DFT results

With DFT (PBEsol), we obtain for a two-dimensional (2D) nanosheet of antimony oxysulfide a conduction band minimum below the vacuum level of 3.51 eV.
With DFT-LDA, we obtain for a two-dimensional (2D) nanosheet of ZrPtSe2Te2 (remark: doubtful) a conduction band minimum below the vacuum level of 4.80 eV.